MgO [Fm-3m], B on Mg's site, charge -1, B relaxed off the site / HSE / distance r(B–O) to the nearest O (counting atoms neighbouring B or its initial position) 1.37 Å / B–O stretching force constant for the nearest O among the neighbors of B and of its initial site 24.7 eV/Å² / distance r(B–O) for the 2nd to 5th nearest of the O atoms adjacent to B or to its site before relaxation 2.36 Å / stretching constant k(B–O) for the 2nd–5th nearest O among atoms neighboring B or its starting site 1.2 eV/Å² / distance r(B–O) to the 6th nearest O (counting atoms neighbouring B or its site before relaxation) 2.90 Å / stretching constant k(B–O) for the 6th nearest O among atoms neighboring B or its starting site 1.3 eV/Å²
rutile SnO2 [P42/mnm], B on Sn's site, charge -1, B relaxed off the site, like an interstitial beside a vacancy / GGA-PBEsol / distance r(B–O) to the nearest O (counting atoms neighbouring B or its initial position) 1.41 Å / B–O stretching force constant for the nearest O among the neighbors of B and of its initial site 18.0 eV/Å² / B–O distance for the 2nd to 3rd nearest O atoms among the neighbors of B and of its initial site 1.42 Å / longitudinal force constant between B and each of the 2nd to 3rd nearest O atoms neighboring it or its starting site 16.3 eV/Å² / B–O distance (4th to 5th nearest O among the neighbors of B and of its initial site) 2.87 Å / radial force constant for the 4th to 5th shortest B–O contacts (counting O atoms neighbouring B or its unrelaxed site) -0.9 eV/Å²
ZnInGaO4 [R3m], B on Zn's site, ordered model, charge +1 / GGA-PBEsol (remark: its small supercell probably lowers the symmetry) / B-O bond length (2 nearest O atoms) 1.55 Å / radial force constant kr between B and each of its 2 nearest O neighbours 3.5 eV/Å² / B–O distance (3rd nearest O atom) 1.55 Å / B–O bond-stretching force constant k (3rd closest O atom) 3.2 eV/Å² / B–O distance (4th nearest O atom) 1.56 Å / B–O stretching force constant for the 4th nearest O atom 2.4 eV/Å²